Computed values

Q: What does PBEsol give for RaPbTeO6 [P312]?
A: The mean electron mass is 0.39 m_e.

Task: estimate the r²SCAN result for ordered Zr₁.₅Ti₀.₅N₂O [Cm, monoclinic].
Answer: volume 13.1 Å³/atom